Within harmonic transition-state theory on rev-vdW-DF2, the reaction MoH((CH3)3CN)2Cl* → Mo((CH3)3CN)2Cl* + H* on Mo(110) (remark: this method missed its lab check on barriers) is found to have a log10 k_b (s⁻¹ per site, unit coverages) at 300 °C of 11.3.
Within harmonic transition-state theory on r2SCAN+rVV10//rev-vdW-DF2, the reaction Mo((CH3)3CNH)(NH)* → Mo((CH3)3CN)(NH)* + H* on Mo/N-terminated β-Mo2N(001) (remark: the same calculation in rev-vdW-DF2 missed its lab check on barriers; the program warned about an electronic state; the barrier may be too low, as DFT didn't follow the whole path) is found to have a log10 k_b (s⁻¹ per site, unit coverages) at 300 °C of 1.6.
the reaction SiIN(CH3)2* → N(CH3)2* + SiI* on Si-terminated C54-TiSi2(111) was studied in harmonic transition-state theory on RPBE//rev-vdW-DF2 (remark: a lower minimum than the products' lies just after the saddle), where its log10 k_b (s⁻¹ per site, unit coverages) at 300 °C equals 10.2.
Within harmonic transition-state theory on optB88-vdW//rev-vdW-DF2, the reaction O2* → 2 O* on Ru(0001) precovered with 1.9 (Cp) per nm² (1.59 nm² cell) (remark: the same calculation in rev-vdW-DF2 missed its lab check on clean surfaces' barriers; the saddle is mainly another motion than the bond's breaking) is found to have a log10 k_b (s⁻¹ per site, unit coverages) at 300 °C of -19.5.
MoOBr2(ads) → MoOBr(ads) + Br(ads) on hexagonal MoSi2(10-11) (Si termination) was studied in harmonic transition-state theory on rev-vdW-DF2 (remark: this method missed its lab check on barriers; the surface itself rearranges), where its log10 k_b (s⁻¹ per site, unit coverages) at 300 °C equals 6.0.
Within harmonic transition-state theory on r2SCAN+rVV10//rev-vdW-DF2, TiF4* + AlCl2* -> AlCl2F* + TiF3* on γ-TiAl(110) with Al termination (remark: the same calculation in rev-vdW-DF2 missed its lab check on barriers; the energy of spin polarization is rev-vdW-DF2's; the slab's lower magnetic state isn't used) is found to have a log10 k_b (s⁻¹ per site, unit coverages) at 300 °C of 12.3.
Within harmonic transition-state theory on r2SCAN+rVV10//rev-vdW-DF2, the AlH3I* + Cu* -> AlH2I* + CuH* step on the Al-terminated θ-CuAl2(001) slab (remark: the same calculation in rev-vdW-DF2 missed its lab check on barriers) is found to have a log10 k_b (s⁻¹ per site, unit coverages) at 300 °C of 11.8.
Within harmonic transition-state theory on RPBE//rev-vdW-DF2, the scission of surface-bound BO into adsorbed B and O on the Si-terminated (011) plane of PtSi (Miller indices referred to axes with b < a < c) (remark: the surface itself rearranges) is found to have a log10 k_b (s⁻¹ per site, unit coverages) at 300 °C of 5.6.
Within harmonic transition-state theory on rev-vdW-DF2, the reaction AlH2* + CuI* → AlH2I* + Cu* on Cu(111) (remark: this method missed its lab check on barriers; close to its periodic image, so may depend on the cell's size; a lower minimum than the products' lies just after the saddle) is found to have a log10 k_b (s⁻¹ per site, unit coverages) at 300 °C of 12.9.
the reaction Zn(C2H5)(hfac)* → Zn(hfac)* + C2H5* on Rh(111) (hfac: hexafluoroacetylacetonate) was studied in harmonic transition-state theory on RPBE//rev-vdW-DF2, where its log10 k_b (s⁻¹ per site, unit coverages) at 300 °C equals 12.5 and its log₁₀ of the surface reaction probability per collision from the gas phase at 300 °C equals -9.2.
Within harmonic transition-state theory on r2SCAN+rVV10//rev-vdW-DF2, the splitting of surface-bound CH2CHCH2 into surface-bound CH2CHCH and H on the Co/Si-terminated (100) face of CoSi already carrying 13.7 adsorbed silicon atoms per square nanometer (cell cross-section 1.17 nm^2) (remark: the same calculation in rev-vdW-DF2 missed its lab check on clean surfaces' barriers; the surface itself rearranges; the barrier may be far too high, as the path may not begin at the reactant's lowest pose; the slab's lower magnetic state isn't used) is found to have a log10 k_b (s⁻¹ per site, unit coverages) at 300 °C of -1.6.
*CH3CH2OH + *F → *CH3CH2O + *HF on W(110) was studied in harmonic transition-state theory on optB88-vdW//rev-vdW-DF2 (remark: the same calculation in rev-vdW-DF2 missed its lab check on barriers), where its log10 k_b (s⁻¹ per site, unit coverages) at 300 °C equals 10.4.